Simulation summary

pyrochlore La2Zr2O7, Ca-for-Zr substitution, 1 in 8 by DFT-r2SCAN → calculated widest DOS gap near the Fermi level EF 4.207 eV, calculated occupied-unoccupied gap 0.000 eV
HfTi2S3Se3 [Cm] by PET-MAD-S 1.6 (machine-learned potential) (remark: doubtful: it includes the strain energy of another functional's geometry) → heat of formation -1.50 eV per atom
sphalerite ZnTe, Hf-for-Zn substitution, 6.25% Hf by DFT-r2SCAN → lattice parameter a 6.149 angstrom, average distance from the dopant site to its 4 nearest neighbors 2.799 angstrom, relative change in volume per atom 1.715 %
PtGaSi(101) [P4/nmm, tetragonal], 10.1 Å film by MVS → work function 4.96 eV
ZrNi6Ge6 [P-31m, trigonal] by optB88-vdW → D(E) averaged from about 0.4 eV below to about 0.4 eV above EF 0.628 states/eV per atom
CsRbHgF6 [P3m1] by r2SCAN+SOC (remark: doubtful: the average over energy may be far from the value at the Fermi level itself, and can even change the other way) → D(E) averaged from about 0.4 eV below to about 0.4 eV above EF 0.603 states/eV per atom
TiRhPtZn [I-4m2], (100) surface, 6.0 Å film by DFT-r2SCAN → average nearest-neighbor distance 2.593 angstrom, slab thickness between the outermost nuclei 4.457 angstrom, shortest interatomic distance d_min 2.516 angstrom
AuIn8 [I4/mmm, tetragonal] by MS-B86bl (remark: doubtful: it includes the strain energy of another functional's geometry) → heat of formation -0.01 eV per atom
MgPb3SnS5(11-20) [R3m, rhombohedral], 4.0 Å film by DFT-r2SCAN → surface energy 0.17 J/m^2
Ge2Si5 [C2/m, monoclinic] by DFT-HSE06 → lattice parameter a 16.95 angstrom, unit-cell edge length b 3.896 angstrom, length of lattice vector c 9.529 angstrom, volumetric mass density 3.253 g/cc, average nearest-neighbor distance 2.369 angstrom, angle β between the conventional lattice vectors a and c 112.0 degrees
Fe5Ni [C2/m], (010) surface, 3.6 Å film by PBEsol+SOC (remark: not the ground state) → surface energy 2.83 J/m^2
LaSc5Zn4(101) [P4/mmm, tetragonal], 6.5 Å film by DFT-r2SCAN → work function 3.47 eV